DFT results

[MACE-MPA-0 (machine-learned potential)] Cs2TaBrCl3I2 (space group Fmm2, No. 42): V/N = 40.9 Å3/atom
[GGA-PBEsol] Yb3Ag2HgGe3 (space group Amm2, No. 38): V/N = 20.4 Å3/atom
[SevenNet-l3i5 (machine-learned potential)] Ta2Ru2GaAl (space group Amm2, No. 38): V/N = 15.2 Å3/atom
[MACE-MPA-0 (machine-learned potential)] In4GaAs3Sb2 (space group R3m): V/N = 31.2 Å3/atom
[MACE-MPA-0 (machine-learned potential)] VRuCoGa (space group F-43m, No. 216): V/N = 12.8 Å3/atom
[GGA-PBEsol] Mo4AlGeC2 (space group Amm2, No. 38): V/N = 13.1 Å3/atom
[GGA-PBEsol] VW3 (space group Immm): V/N = 15.0 Å3/atom
[rVV10] Hf3TaS2Se6 (space group P2/m, No. 10): V/N = 24.2 Å3/atom
[PBEsol+U] Hf2FePtSb2 (space group I-42d, No. 122): V/N = 19.3 Å3/atom
[SG4] ScLiHfSe4 (space group Imma): V/N = 23.4 Å3/atom
[GGA-PBEsol] TiVPd4 (space group C2/m, No. 12) (remark: doubtful: it relaxed to a cell whose proportions differ from the given one's by over 8%): V/N = 14.3 Å3/atom
[r²SCAN] ZrTi2Pt9 (space group P-3m1, No. 164): V/N = 15.5 Å3/atom